First-principles data

DFT-LDA run on Al2InNAs2 (#119), neutral vacant N site, 30-atom cell (remark: doubtful) finished: net spin magnetization integrated over the cell = 0.000 μB, maximum atom-resolved spin moment = 0.000 μB
r2SCAN+D3(BJ)-ATM run on ordered Cd0.2Hg0.6Zn0.2S (#8), neutral Hg-on-S antisite (site 1 of 5), 30-atom cell (remark: doubtful) finished: net spin magnetization integrated over the cell = 0.375 μB, maximum atom-resolved spin moment = 0.044 μB
HSE06 hybrid DFT run on AlIrTaLi (#216), neutral Ta-on-Li antisite, 32-atom cell (remark: doubtful) finished: net spin magnetization integrated over the cell = 2 μB
DD-r2SCANH run on Cs2K2HgAs2 (R-3m), neutral Cs vacancy, 28-atom cell (remark: doubtful) finished: net spin magnetization integrated over the cell = 1 μB